Calculated properties

BiFeCu [No. 129]; GGA-PBEsol (remark: doubtful); magnetocrystalline anisotropy K per atom (K > 0 for an easy axis): -0.226 meV per atom; K_MCA (> 0 for an easy axis): -2.159 MJ/m³
Hf3Pd4Si4 [Immm]; SevenNet-l3i5 (machine-learned potential); shear modulus (VRH average): 53.31 GPa; E_Hill: 145.2 GPa; Poisson's ratio (Voigt–Reuss–Hill average): 0.362; longitudinal wave speed c_L in a polycrystal: 4.966 km/s; aggregate shear-wave velocity V_S: 2.309 km/s; θ_D from elastic constants: 305.9 K
VCu2SeO3 [No. 8]; rev-vdW-DF2; mean atomic volume: 15 Å³ per atom
ScFe2Ga4 [I4/mmm]; GGA-PBEsol; bulk modulus B_0: 126 GPa
RhNb [No. 123]; GGA-PBEsol; density of states N(E) averaged over approximately E_F ± 0.2 eV: 0.813 states/eV per atom; average Fermi velocity: 6.169 10⁵ m/s; shear modulus (VRH average): 90.52 GPa; E_Hill: 241.6 GPa; elastic stiffness constant C11: 394.5 GPa; elastic stiffness constant C12: 133.9 GPa
PdMnFe2 [No. 225], pressure: 5 GPa; PBEsol+DMFT; largest local d moment surviving at long times in the paramagnet: 2.792 μB; max. instantaneous d moment: 3.201 μB
Sn5In7 [No. 25]; GGA-PBEsol; mean atomic volume: 26 Å³ per atom
Mo2TaSe2Te4 [No. 156]; rev-vdW-DF2; ΔE_f: -0.4 eV atom⁻¹